Calculated properties

KLaS2 (R-3m), (11-20) surface, 10.6 Å film
functional: r2SCAN+D3(BJ)-ATM
surface energy: 0.84 J/m²

MgTaNi2 (P4/mmm), (110) surface, 6.5 Å film
functional: r2SCAN+rVV10
surface energy: 2.01 J/m²

YBiV₂O₈ (I4̄m2), (100) facet, slab thickness = 3.6 Å
functional: r2SCAN+rVV10
surface energy: 0.69 J/m²

Al₅Se₈ (F4̄3m), (001) facet, slab thickness = 5.2 Å
functional: LDA
remark: doubtful: it includes the strain energy of another functional's geometry
surface energy: 0.30 J/m²

Mn₂Al₃Si₂ (Cm), (010) facet, slab thickness = 7.5 Å
functional: r²SCAN
remark: doubtful
surface energy: 1.55 J/m²

Hf2Co2Zn (Immm), (100) surface, 8.0 Å film
functional: PET-OMat-S (machine-learned potential)
surface energy: 1.84 J/m²

SrPdSb (P6̄m2), (112̄0) facet, slab thickness = 11.3 Å
functional: GGA-PBEsol
surface energy: 0.98 J/m²

SrGeN₂ (P2₁/c), (001) facet, slab thickness = 5.2 Å
functional: optB88-vdW
remark: doubtful: it includes the strain energy of another functional's geometry
surface energy: 1.31 J/m²

NbIr (P2₁/m), (001) facet, slab thickness = 9.8 Å
functional: HSE
remark: doubtful: it includes the strain energy of another functional's geometry
surface energy: 2.40 J/m²

Al₂SiS (I4̄2d), (110) facet, slab thickness = 11.7 Å
functional: HSE
surface energy: 0.79 J/m²

GeO2 (Cc), (010) surface, 8.9 Å film
functional: MACE-MPA-0+D3(BJ) (machine-learned potential)
remark: doubtful: the cells may differ in a second way, such as a distortion that only some of them made, so their differences needn't come from the stated change
surface energy: 0.85 J/m²

Cd₃ZnS₃Te (Cm), (010) facet, slab thickness = 4.1 Å
functional: HISS
remark: doubtful: it includes the strain energy of another functional's geometry
surface energy: 0.24 J/m²

Ag₂HgGeS₂Te₂ (Fmm2), (110) facet, slab thickness = 6.0 Å
functional: LDA
remark: doubtful: it includes the strain energy of another functional's geometry
surface energy: 0.37 J/m²

Sc₂FeC₂ (C2/m), (010) facet, slab thickness = 9.2 Å
functional: HSE
remark: doubtful: it includes the strain energy of another functional's geometry
surface energy: 1.33 J/m²

Mg2Ga (P-62m), (10-10) surface, 18.7 Å film
functional: PBEsol+D3(BJ)
remark: doubtful: it includes the strain energy of another functional's geometry
surface energy: 1.08 J/m²

ZnRhF6 (R-3), (10-10) surface, 4.3 Å film
functional: GGA-PBEsol
surface energy: 0.48 J/m²

Ca₈Y (I4/mmm), (001) facet, slab thickness = 5.4 Å
functional: LDA
remark: doubtful: it includes the strain energy of another functional's geometry
surface energy: 0.54 J/m²

Hf₃TaFe₄ (P4/mmm), (110) facet, slab thickness = 4.3 Å
functional: r²SCAN
surface energy: 2.18 J/m²

GaAl₂As₃ (P6₃mc), (101̄0) facet, slab thickness = 10.4 Å
functional: GGA-PBEsol
surface energy: 0.68 J/m²

MgB4 (Pnma), (001) surface, 11.1 Å film
functional: PET-MAD-S 1.6 (machine-learned potential)
surface energy: 2.28 J/m²

Ti₃PdNi₂ (P4/mmm), (110) facet, slab thickness = 7.9 Å
functional: r2SCAN+rVV10
surface energy: 2.00 J/m²

CuInSn (P42/mmc), (101) surface, 3.6 Å film
functional: vdW-DF-cx
remark: doubtful: it includes the strain energy of another functional's geometry
surface energy: 0.80 J/m²

SrNi₂Ge (R3̄m), (101̄0) facet, slab thickness = 9.4 Å
functional: PET-OMat-S (machine-learned potential)
surface energy: 1.27 J/m²

V2Pd3 (Cmcm), (001) surface, 4.3 Å film
functional: MEAM (force field)
surface energy: 1.89 J/m²

Ti5GeSb2 (I4/mcm), (101) surface, 11.5 Å film
functional: HSE
remark: doubtful: it includes the strain energy of another functional's geometry
surface energy: 1.59 J/m²

Cr₃Mn₄ (I4/mmm), (101) facet, slab thickness = 8.2 Å
functional: HSE
remark: doubtful: it includes the strain energy of another functional's geometry
surface energy: 3.72 J/m²

BeZn₃Se₄ (R3m), (112̄0) facet, slab thickness = 3.9 Å
functional: GGA-PBEsol
surface energy: 0.33 J/m²

Cs2KCrBr6 (Fm-3m), (110) surface, 7.9 Å film
functional: HSE
surface energy: 0.14 J/m²

NdCo₂P₂ (I4/mmm), (101) facet, slab thickness = 7.1 Å
functional: PET-OMat-S (machine-learned potential)
surface energy: 1.03 J/m²

Li₂RaGeSe₄ (I4̄2m), (100) facet, slab thickness = 7.0 Å
functional: HSE
surface energy: 0.34 J/m²

Pt2Te (P63/mmc), (0001) surface, 13.0 Å film
functional: r²SCAN
surface energy: 1.96 J/m²

Y₄ScS₄ (I4/m), (101) facet, slab thickness = 9.1 Å
functional: r2SCAN+SOC
surface energy: 1.16 J/m²